* gallium monoarsenide, Tc incorporated on the Ga sublattice, minimum-energy configuration at every charge state: r2SCAN charge-state transition level (+/0) referenced to the VBM 0.04 eV, pressure coefficient of ε(+1/0) − E_V -16 meV/GPa, d[E_C − ε(+1/0)]/dP 127 meV/GPa
* magnesium monoxide, defect pair of Li incorporated on the Mg sublattice and an O vacancy defect, charge -1, atom: Mg with 5 O at 2.11 to 2.12 Å, 2.1 Å from the defect: PBEsol ΔSCF on r²SCAN geometries (remark: such values missed their lab check, which had only other elements; the frozen core may make Mg's shifts 10 to 20% too large) change in magnesium 2p binding energy from its perfect-crystal value -0.75 eV
* hafnium zirconate (P-1), interstitial Ti, ordered alloy, elemental reference states for all atomic chemical potentials: HSE06 (remark: a lower state may be missing; a hybrid suits this metal reservoir poorly; not checked against measurements) E_form at the VBM (q = -1) 8.16 eV, E_form at the VBM (q = -2) 13.48 eV
* a-InGaZnO4 (low density, 5.53 g/cc), O atom (bonded to 1 In and 3 Zn; 3.12 Å from the defect) at interstitial H (charge +1; as a hydroxyl; nearest metals Zn at 2.4 Å, Ga at 2.7 Å, Zn at 2.8 Å, Ga at 2.8 Å and Zn at 2.9 Å): LAK on r²SCAN geometries (remark: such values missed their lab check; a learned potential made the glass) ¹⁷O C_Q 2.85 MHz